According to a mean-field microkinetic model on RPBE//rev-vdW-DF2 (worse than guessing on published processes), thermal ALD of RuSi on Ru/Si-terminated CsCl-type RuSi(110) from Ru(acac)3, then SiCl4, then H2 (doses: 10 Pa for 2 s then 100 Pa for 10 s then 100 Pa for 10 s, with 5 s purges, acac: acetylacetonate) (remark: this model missed its lab check; the model has no sink for the precursor's carbon, so any that stays limits growth; some by-products' volatility is assumed; saturation is unsure, as dense layers rebuild the surface; no growth of RuSi; that may be false, as this functional puts deposition too far uphill) has a net areal density of Ru atoms added per cycle at 100 °C of 0.00 atoms/nm², a net areal density of Si atoms added per cycle at 100 °C of 0.00 atoms/nm², a net areal density of Ru atoms added per cycle at 200 °C of 0.00 atoms/nm², a net areal density of Si atoms added per cycle at 200 °C of 0.00 atoms/nm², a net areal density of Ru atoms added per cycle at 300 °C of 0.00 atoms/nm² and a net areal density of Si atoms added per cycle at 300 °C of 0.00 atoms/nm². At the a mean-field microkinetic model on RPBE//rev-vdW-DF2 (worse than guessing on published processes) level, the Ru(C6H6)(chd)/O2 thermal ALD process for Ru on Ru(10-15) (doses: 10 Pa for 2 s then 100 Pa for 10 s, with 5 s purges, chd: 1,3-cyclohexadiene) (remark: this model missed its lab check; every site acts as a step edge in the model; the precursor already loosens a ligand as it lands; the model has no sink for the precursor's carbon, so any that stays limits growth; saturation is unsure, as dense layers rebuild the surface; etching; that may be false, as this functional puts deposition too far uphill; the outcome rests on a by-product's vapour pressure, which is very unsure; etching may be this functional's error) shows a net areal density of Ru atoms added per cycle at 400 °C of -22000 atoms/nm².